DFT results

At the r2SCAN level, MgNi4B4 in P42/n shows an average atomic basin volume of magnesium from Bader analysis of 5.9 Å^3, an average atomic basin volume of nickel from Bader analysis of 11.2 Å^3 and an average atomic basin volume of boron from Bader analysis of 9.5 Å^3.
At the r2SCAN+U level, Cs3 F9 K2 Pu1 in P-3m1 shows a Pu local moment of 3.50 μB.